* CuAu-ordered AlAs2Ga, Ge replacing As, ordered alloy: DD-RSH-CAM (remark: a further charge may be stable; this method missed its lab check) most positive thermodynamically stable charge state 0.00 e, lowest value of q among the stable charge states -1 e
* h-BN, interstitial Co atom: HSE06 hybrid DFT (remark: a lower state may be missing; a charge may not be stable; this method missed its lab check) most positive thermodynamically stable charge state 2 e
* cubic BAs (F-43m), Sn on As's site: r2SCAN with HSE06 band edges (remark: this method missed its lab check) most positive thermodynamically stable charge state 0.00 e, lowest value of q among the stable charge states -1 e
* β-MoSi2, Bi replacing Si: DD-RSH-CAM (remark: a further charge may be stable; this method missed its lab check) most positive thermodynamically stable charge state 1 e, lowest value of q among the stable charge states 0.00 e
* 3C-CSi, B replacing Si: r2SCAN with HSE06 band edges (remark: this method missed its lab check) most positive thermodynamically stable charge state 0.00 e, lowest value of q among the stable charge states -1 e
* Ge, interstitial Ni atom: HSE06 hybrid DFT (remark: a lower state may be missing; a further charge may be stable; a charge may not be stable; this method missed its lab check) most positive thermodynamically stable charge state 1 e, lowest value of q among the stable charge states 0.00 e
* wurtzite CdS, Si replacing S: HSE06 hybrid DFT (remark: a further charge may be stable) most positive thermodynamically stable charge state 4 e, lowest value of q among the stable charge states -1 e
* rhombohedral GeTe, Cr replacing Ge: r2SCAN+rVV10 with HSE06 band edges (remark: a charge may not be stable; this method missed its lab check) most positive thermodynamically stable charge state 1 e
* TeZn, interstitial C atom: HSE06 hybrid DFT (remark: a lower state may be missing; this method missed its lab check) most positive thermodynamically stable charge state 1 e
* zinc-blende InP (F-43m), Te on P's site: DD-RSH-CAM (remark: this method missed its lab check) most positive thermodynamically stable charge state 1 e, lowest value of q among the stable charge states 0.00 e
* rutile (O2Ti), Ag replacing Ti: HSE06 hybrid DFT most positive thermodynamically stable charge state 1 e, lowest value of q among the stable charge states -3 e
* B-Nb2O5 (C2/c), H on O's site, on the 8f site with 2 Nb neighbours at a mean 1.94 Å: r2SCAN with HSE06 band edges (remark: a further charge may be stable; this method missed its lab check) most positive thermodynamically stable charge state 1 e, lowest value of q among the stable charge states 0.00 e
* GaInO4Zn (R3m), Pb replacing Ga: DD-RSH-CAM (remark: a lower state may be missing; a further charge may be stable; this method missed its lab check) most positive thermodynamically stable charge state 1 e, lowest value of q among the stable charge states -1 e
* zinc-blende GeSi (F-43m), Ni replacing Ge: DD-RSH-CAM (remark: a further charge may be stable; this method missed its lab check) most positive thermodynamically stable charge state 0.00 e
* HfZrO4 (P-1), Br on O's site, an ordered alloy, on the 2i site with 1 Hf + 2 Zr + 1 O neighbours at a mean 2.20 Å: r2SCAN with HSE06 band edges (remark: a further charge may be stable; this method missed its lab check) most positive thermodynamically stable charge state 1 e, lowest value of q among the stable charge states 0.00 e
* tetragonal O2Zr, interstitial C atom: DD-RSH-CAM (remark: a further charge may be stable; a lower state may be missing; this method missed its lab check) most positive thermodynamically stable charge state 4 e, lowest value of q among the stable charge states 0.00 e
* zinc-blende InAs (F-43m), Se on As's site: r2SCAN+rVV10 with HSE06 band edges (remark: a further charge may be stable; this method missed its lab check) most positive thermodynamically stable charge state 1 e, lowest value of q among the stable charge states 0.00 e
* Ge4SSe3 (P-1), La replacing Ge, ordered alloy, 2i site coordinated by 1 S and 2 Se, mean distance 2.53 Å: HSE06 hybrid DFT (remark: a further charge may be stable; this method missed its lab check) most positive thermodynamically stable charge state 1 e, lowest value of q among the stable charge states 0.00 e
* fluorite CaF2, Cl replacing F: r2SCAN with HSE06 band edges (remark: a further charge may be stable; the carriers may be the host's own; a charge may not be stable) most positive thermodynamically stable charge state 4 e
* α-Al2O3 (R-3c), Re on Al's site: r2SCAN with HSE06 band edges (remark: the carriers may be the host's own; a charge may not be stable) most positive thermodynamically stable charge state 4 e
* orthorhombic O3PbZr, Au replacing Zr: r2SCAN with HSE06 band edges (remark: a further charge may be stable) most positive thermodynamically stable charge state 1 e, lowest value of q among the stable charge states -3 e
* molybdenite (MoS2) (P63/mmc), Si replacing S: DD-RSH-CAM most positive thermodynamically stable charge state 0.00 e, lowest value of q among the stable charge states -2 e
* Sn on W's site in free-standing monolayer 2H-WSe2: dielectric-dependent range-separated hybrid r2SCAN maximum stable defect charge q_max 1 e, smallest stable q (signed) -2 e
* wurtzite CdSe (P63mc), Al on Cd's site: r2SCAN+rVV10 with HSE06 band edges (remark: this method missed its lab check) most positive thermodynamically stable charge state 1 e, lowest value of q among the stable charge states 0.00 e